First-principles data

Compound	System	Theory	Remark	2D polarisation P_∥ parallel to the layer [pC/m]	Mean effective charge of a metal cation over its polar off-centre shift [e]
2D SnSiSSe sheet with the SnS prototype structure, Si and S on the upper face and Sn and Se on the lower face	relaxed from a polar start	PBEsol	not checked against measurements; the polarization's branch is taken from another method; another form is lower than the polar one	477	4.3
an SnS-type monolayer of Si2SeTe (Si and Se above, Si and Te below)	relaxed from a polar start	r2SCAN	not checked against measurements; the polarization's branch is taken from another method; another form is lower than the polar one	562	4.8